restructured pre-fluorinated monoclinic ZrO2(-111) carrying F, following adsorption of 4.5 HF molecules per nm², 1.33 nm² slab cell; r2SCAN+rVV10 (remark: a rebuilt layer, which a real surface needn't reach); mean Bader charge (added F bonded to 1 Zr) -0.66 e; mean F-Zr bond length (added F bonded to 1 Zr) 1.890 Å